amorphous InGaZnO4, O atom (bonded to 1 In and 3 Zn; 3.82 Å from the defect) at interstitial H (charge -1; as H on metal; nearest metals Zn at 1.6 Å, Zn at 1.7 Å, Zn at 3.0 Å, Ga at 3.1 Å and Zn at 3.2 Å) by LAK on r2SCAN geometries (remark: such values missed their lab check; a learned potential made the glass; usually not the lowest form at this charge) => oxygen-17 quadrupolar coupling C_Q 3.52 MHz